Computed values

With r2SCAN+rVV10 with HSE06 band edges, we obtain for the Ru_Sb defect in BiSbTe3 (space group P2/m) (chemically ordered alloy, elemental reservoirs (Δμ_i = 0 for all species)) (remark: an unsure finite-size correction; not checked against measurements) a formation energy ΔE_f with the Fermi level at the center of the bandgap of 0.77 eV and a favored charge state for the Fermi level at the gap center of -1 e.
Calculations on the reaction Ru(acac)2(CO)2* + O* → Ru(acac)2(CO)* + CO2* on Ru(10-15) (acac: acetylacetonate) with harmonic transition-state theory on RPBE//rev-vdW-DF2 (remark: a lower path, on which other bonds change too, may exist; the barrier may be far too high, as the path may not begin at the reactant's lowest pose; only an estimate, as no saddle converged) yield a log10 of the forward rate constant in site⁻¹ s⁻¹ at 200 °C and unit coverages of -10.6, a log10 of the forward rate constant in site⁻¹ s⁻¹ at 300 °C and unit coverages of -6.5, a log10 of the forward rate constant in site⁻¹ s⁻¹ at 400 °C and unit coverages of -3.7 and a log10 of the reverse rate constant in s⁻¹ at 300 °C, per site at unit coverages of -14.3.
With PBE0-D3(BJ)//ωB97X-D3(BJ), we obtain for the gas-phase proton-transfer reaction PtF6 + CH3CH2OH → Pt(CH3CH2O)F5 + HF (remark: the same calculation in ωB97M-V missed its lab check on transition metals' reaction enthalpies; strong spin-orbit coupling is left out) an enthalpy change of the reaction at 298 K of -154.6 kJ mol⁻¹.
Calculations on the N_O-Nb_Zr complex in monoclinic ZrO2 (charge 0, on the O site with 4 Zr at 2.15 to 2.27 Å, atom: N with 1 Nb at 1.95 Å and 3 Zr at 2.20 to 2.32 Å, part of the defect) with DFT (r2SCAN) yield a ground-state partial charge on nitrogen from Bader analysis of -1.56 e.
Calculations on the Mg_Si-C_i complex in 4H-SiC (4H polytype, charge +1, Cs symmetry, local vibrational mode: the 4th highest of 8, in a phonon gap) with DFT (r2SCAN) (remark: its lab check passed, but had no case like this) yield a change in harmonic wavenumber when the defect's carbon-12 atom is replaced by carbon-13 of -1.5 1/cm, a ²⁴Mg → ²⁶Mg isotope shift of the harmonic frequency (defect Mg atom substituted) of -2.5 1/cm and an isotopic shift Δω in the harmonic approximation (¹³C relative to ¹²C at a site 1.89 Å from the Mg of the defect) of -13.7 1/cm.
Calculations on the Mn_Si defect in sinoite (Si2N2O) (charge 0, spin 3/2, about C1 symmetry, nucleus: Mn with 1 O at 1.77 Å and 3 N at 1.81 to 1.84 Å, part of the defect and with the most spin) with PBEsol on HSE06 geometries (remark: not checked against measurements; the sign means little, as η is near 1) yield an e²Qq/h (⁵⁵Mn) of -72.6 MHz.
Calculations on an H atom (neighbours Ga at 1.55 Å (which has 3 O), Ga at 1.93 Å (4 O); nearest O at 2.42 and 2.47 Å) at an O vacancy with one H 2.9 Å away (charge -1; as H on metal; the missing O was bonded to 3 Ga; the metals nearest to the vacant site are Ga at 1.3 Å, Ga at 1.6 Å, Ga at 2.6 Å, Ga at 3.5 Å and Ga at 3.5 Å) in amorphous form of Ga2O3 with LAK on r2SCAN geometries (remark: such values missed their lab check, which had only other elements; a learned potential made the glass; metals trap two of the electrons) yield a NQCC C_Q for ²H of 0.105 MHz and an electric field gradient asymmetry parameter of 0.03.
Calculations on the reaction Al(CH3CH(CH2)CH3)Cl* → AlCl* + CH3CH(CH2)CH3* on Al/Cu-terminated θ-CuAl2(101) with r2SCAN+rVV10//rev-vdW-DF2 (remark: the same calculation in rev-vdW-DF2 missed its lab check) yield a reaction barrier measured from the adsorbed reactant of 0.54 eV.
Calculations on initially bare HfN(100), after adsorbing 1.2 F per nm² (0.81 nm² cell) with rev-vdW-DF2//r2SCAN+rVV10 yield a WF of 3.39 eV and a work function change relative to the unmodified surface of 0.55 eV.
With r2SCAN+rVV10, we obtain for RuO4 on clean Pd(111) (undissociated, 0.95 molecules/nm²) an adsorbate net charge from Bader analysis of -0.81 e and a work function shift upon adsorption of 0.60 eV.
With r2SCAN with half a core hole, we obtain for an O atom (neighbours Ga at 1.91 Å (which has 4 O), Ga at 1.91 Å (4 O), In at 2.33 Å (5 O), In at 2.42 Å (6 O)) in a-InGaZnO4 at a low density of 5.24 g/cm³ (quenched, defect-free, sample ID 5, 1 eV broadening applied, energy calibrant: measured ZnO peak) (remark: not checked against measurements; a learned potential made the glass) a maximum cross-section σ_max of the 1st of 2 O K-edge absorption peaks of 1.05 Mb and a σ_abs at O K-edge peak 2 of 2 of 1.05 Mb.
Calculations on H at the Σ7 (111) twist grain boundary of fcc Cu (interstitial occupancy, solute areal density of 2.58×10¹⁴ cm⁻²) with DFT (r2SCAN) (remark: the solute changed the boundary's structure) yield a minimum H-Cu distance of 1.87 angstrom, a Bader charge of the H solute of -0.28 e and a Δδ_n (normal expansion, relative to clean GB) of 0.03 angstrom.
With DFT (r2SCAN), we obtain for Sc at the coincidence interface of Cu(111) with β-Si3N4(0001) (one solute atom per 0.50 nm², matched at 9:1 surface cells, rotated by 0°, Si3N4 strained by -0.3% and -0.3%) (remark: this method missed its lab check; an idealized interface, with no sites tried inside the Si3N4; the conductor would break within itself first; the fracture surfaces are metastable) a Rice-Wang change in work of separation per solute atom, solute on the Cu fracture surface (negative if embrittling) of 0.83 eV and an areal change in interface separation energy caused by the solute, solute left on the Cu surface of 0.27 J/m^2.
With PBEsol on r2SCAN geometries, we obtain for an added Ge atom in a-In2O3 (charge state +4, E_F at midgap, averaged over the lowest-energy site of each cell) (remark: not checked against measurements; a learned potential made the glass) a solution energy with respect to elemental bulk Ge of -4.87 eV and a solution energy relative to an isolated Ge atom of -9.02 eV.
Calculations on Cd on Ga's site next to Fe on Ga's site in wurtzite GaN (space group P63mc) (in its lowest form at each charge) with DFT (r2SCAN) (remark: the spin is unsure; not checked against measurements) yield a lowest eigenvalue of the elastic dipole tensor in charge state +1, with the Fermi level at the VBM (positive for lattice expansion) of 6.9 eV, an intermediate principal component of the defect elastic dipole in charge state +1, Fermi energy at the valence-band maximum, positive for a defect that expands the host of 8.1 eV and a highest principal component of the elastic dipole tensor, P_max (charge state +1, Fermi level at the valence band maximum, positive for expansion of the host) of 12.7 eV.
With one-shot HSE06 on r2SCAN+rVV10 orbitals and geometries, we obtain for an unsupported (0001) nanosheet of 7 cation layers taken from the wurtzite polymorph of ZnO (P6_3mc) (2×2 cell, 2 OH⁻ on the positive face and 2 H⁺ on the negative face, 1 Mg substituting Zn per 36 Å² cell, dopants in the outermost cation layer of the positive face) (remark: the same calculation in r2SCAN+rVV10 missed its lab check) a segregation energy relative to the film midplane, with E_seg < 0 meaning segregation is favourable of -0.222 eV per Mg.
With HSE06 on r2SCAN geometries, we obtain for GaAs (F-43m) with Sn replacing 3.12% of the As atoms (6.9×10²⁰ cm⁻³) (without spin-orbit coupling, periodic arrangement of neutral dopant atoms, undoped bulk r2SCAN cell dimensions) (remark: not checked against measurements; the mass is rough, as the band is strongly mixed) a band velocity at the Fermi surface normalized to the undoped band's (corrected for the dopant array's band folding) of 1.02.
Calculations on interstitial Ti in a-SiOₓ with stoichiometry parameter x = 1.5 (q = 0, average of the lowest-energy sites of the cells) with DFT (r2SCAN) (remark: not checked against measurements; the glass is a bond-switching model; the glass settled further in some cells) yield a solution energy with respect to elemental bulk Ti of 1.70 eV and a solution energy relative to an isolated Ti atom of -2.95 eV.
With DFT (r2SCAN), we obtain for an O atom (bonded to 2 In and 2 Zn; to 1 In and 3 Zn without the defect; 2.38 Å from the defect) at interstitial H (charge -1; as H on metal; nearest metals Zn at 1.6 Å, In at 2.0 Å, Zn at 2.4 Å, Zn at 2.7 Å and Zn at 3.1 Å) in amorphous indium zinc oxide with an atomic In:Zn ratio of 1:1 (remark: such values missed their lab check; a learned potential made the glass; usually not the lowest form at this charge; includes a lasting rearrangement of the glass) a ¹⁷O quadrupole coupling constant (C_Q) of -2.47 MHz and an electric field gradient asymmetry parameter of 0.40.
Calculations on the Ag_Al defect in sapphire (Al2O3) (spin magnetic moments of 2 and 1 μB in charge states 0 and -1, respectively) with hybrid DFT (HSE06) yield a ΔQ (0/-1) of 1.79 amu^½ Å and a max. atomic displacement, 0/-1 of 0.15 angstrom.
With rev-vdW-DF2, we obtain for an ordered monolayer of the phosphonic acid C4H11O3P (R-PO(OH)2 → RPO3H* + ½ H2, R = butyl) on bare Rh(111) (4.6 molecules per nm², 2 per cell) (remark: this kind of calculation missed its lab check; such tilts were far too large) a mean tilt angle θ of the tails relative to the surface normal of 34.5 degrees.
Calculations on the ligand transfer F* + Hhfac → hfac* + HF, which hands hfac to a top Ga atom (originally bonded to 5 F) on GaF3(01-12) surface at its five-coordinated site (simulation cell with a 2.01 nm² cross-section parallel to the surface) with r2SCAN+rVV10 yield a new O–Ga bond length in the product of 1.92 angstrom.
With rev-vdW-DF2, we obtain for the reaction MoO2Cl2* → MoO2Cl* + Cl* on Si-terminated Mo3Si(110) precovered with 3.7 N(CH3)2 per nm² (1.35 nm² of surface per periodic cell) (remark: the layer rearranges into a higher form than its reference, and a lower one may exist; the search may have missed a lower arrangement of the layer) a breaking Mo-Cl bond distance at the TS of 3.46 angstrom, a magnitude of the imaginary vibrational wavenumber at the saddle point, slab kept rigid of 98 1/cm, a transition-state net Bader charge of the adsorbate of -2.82 e and a ZPE difference between transition state and initial state of -0.02 eV.
With DFT (r2SCAN), we obtain for an In atom (bonded to 4 O; to 6 O without the defect; 2.28 Å from the defect) at an O vacancy holding one H (charge +1; as H on metal; the missing O was bonded to 2 In, 1 Ga and 1 Zn; nearest metals Ga at 1.7 Å, In at 2.2 Å, In at 2.3 Å, Zn at 2.7 Å and Ga at 3.2 Å) in amorphous In-Ga-Zn oxide (In:Ga:Zn = 3:1:1) (remark: not checked against measurements; a learned potential made the glass; includes a lasting rearrangement of the glass; without the cell's charged background, about 0.2 eV higher per unit of positive charge; with the core hole its sign may differ) an initial-state contribution to the In 1s binding energy shift from the average over In atoms in the defect-free film of 0.70 eV and an initial-state In 1s core-level binding energy shift relative to the same atom in the defect-free structure of 0.36 eV.